crystal, space group, system, functional, remark, surface energy γ [J/m²]
CaMnO3, "Cmcm, No. 63", (0 1 1) face, DFT-r2SCAN, -, 1.39
Ba2GeS4, Pnma, (010) surface, DFT-r2SCAN, -, 0.34
Cr2TiNb16VO14, P4/mmm, (001) surface, DFT-r2SCAN, -, 1.24
AlNb2N3, P63/mmc, (10-12) surface, DFT-r2SCAN, -, 2.95
Cu3GeO4, "C2/m, No. 12", (1 1 1) face, DFT-r2SCAN, -, 0.86
FeNi3Ge3As, "Pm, No. 6", (0 0 1) face, DFT-r2SCAN, -, 1.28
BaIn2BiSb, "R-3m, No. 166", (01-12) face, r2SCAN+rVV10, -, 0.55
MnFe2O4, Cmcm, (001) surface, r2SCAN+U, may be polar, 1.11
beta-CaB4O7, -, (1 1 0) face, DFT-r2SCAN, -, 1.03
Be2GeO4, I-42d, (101) surface, DFT-r2SCAN, -, 1.27
KNaTc2O6, P4/mmm, (001) surface, DFT-r2SCAN, -, 0.92
Be2Sc2CO3, "P2_1, No. 4", (1 0 1) face, DFT-r2SCAN, may be polar, 1.42
CoPd6AuSe4S4, "P-4, No. 81", (1 0 0) face, DFT-PBEsol, -, 0.58
Mg2Pd2H, "Cmce, No. 64", (0 1 0) face, DFT-PBEsol, -, 1.08
MgZnS2, "I-42d, No. 122", (1 0 3) face, r2SCAN+rVV10, -, 0.86
MnScTiS4, Imma, (211) surface, DFT-r2SCAN, -, 0.70
L21 Mn2TiSi, -, (1 0 0) face, DFT-r2SCAN, -, 1.76
Ba3Pb4Ge2, "P-3m1, No. 164", (0001) face, DFT-r2SCAN, -, 0.60
Zr3Mn3GaSn4, P63/mmc, (10-10) surface, DFT-r2SCAN, -, 1.27
tetragonal BaC2, I4/mmm, (110) surface, DFT-r2SCAN, -, 0.34
MgZn3Se4, "I-42m, No. 121", (1 0 3) face, DFT-r2SCAN, -, 0.57
Ba2Fe3IrAs4, "C222, No. 21", "(0 1 0) face, treated as non-magnetic", DFT-PBEsol, -, 0.72
MoAl12, Im-3, (211) surface, DFT-r2SCAN, -, 1.29
TiCr3Al2, "P-3m1, No. 164", (01-12) face, DFT-r2SCAN, -, 1.68